[HSE06 at r2SCAN's lattice] HfZrO4 in Pc, interstitial O next to interstitial O, polar orthorhombic phase, Hf and Zr in alternate (001) planes, charge 0, at a 3-fold site of O, C1 symmetry (remark: the structure may be metastable in r2SCAN): shortest O–O bond length at the defect = 1.419 angstrom, 2nd shortest O-O bond at the defect site = 1.422 angstrom